Calculated properties

Within r2SCAN, a neutral Ru-on-Se antisite in RuSe2 [Pa-3] (24-atom cell) is found to have a calculated width of the largest electronic gap close to E<sub>F</sub> of 0.326 eV and a calculated E<sub>LUMO</sub> − E<sub>HOMO</sub> of 0.326 eV. Experiment gives undoped RuSe2 (pyrite, Pa-3) an optical gap of 1.0 eV (polycrystal).

Within PBEsol, MgTa<sub>4</sub>Rh<sub>5</sub> [P4/mmm, no. 123] is found to have a density of electronic states g(E) within roughly 0.4 eV on either side of the Fermi level of 0.765 states/eV per atom.

HfRu<sub>2</sub>Ge(110) [Fm-3m, no. 225] (6.6 Å thick film) was studied in HSE06, where its vacuum work function equals 4.16 eV.

BaIrGa<sub>2</sub> [P6<sub>3</sub>/mmc, no. 194] was studied in vdW-DF-cx, where its density of electronic states g(E) within roughly 0.2 eV on either side of the Fermi level equals 0.773 states/eV per atom.

The (0001) surface plane of gold (Au) [R-3m, no. 166] (21.4 Å thick film) was studied in r2SCAN+SOC, where its vacuum work function equals 5.23 eV. In experiments on Au (Fm-3m), the work function is 5.1 eV (approximate value).

KNCO(11-20) [R3m, no. 160] (12.5 Å thick film) was studied in r2SCAN+rVV10, where its ionization energy equals 5.76 eV.

MgRh<sub>2</sub> [Fd-3m, no. 227] was studied in r2SCAN, where its enthalpy of formation equals -0.25 eV/atom.

Within MACE-MPA-0 (machine-learned potential), Ti<sub>3</sub>GaO [Cmcm, no. 63] is found to have a frequency of the lowest Γ-point optical mode (negative values denote imaginary frequencies) of 112.3 cm-1.